Formula  Space group  Theory  N(E) within ~0.4 eV of EF [states/eV per atom]  Enthalpy of mixing ΔH_mix from the Imm2 end members LaZnAl and LaZnGa [meV atom⁻¹]
monoclinic La2Zn2AlGa  Cm  N12  0.640  0.870